Computed values

[DFT-PBEsol] O1 P1 Si1 V1 (No. 26) (remark: not the ground state): atomic volume = 13.5 Å3/atom